Simulation summary

rhombohedral KLaSSe (R3m, rhombohedral)
functional: PBEsol+SOC
calculated minimum direct band gap: 2.496 eV

monoclinic Ag2Au6GeSb (C2, monoclinic)
functional: AM05
DOS near E_F (about ±0.2 eV): 0.254 states/eV per atom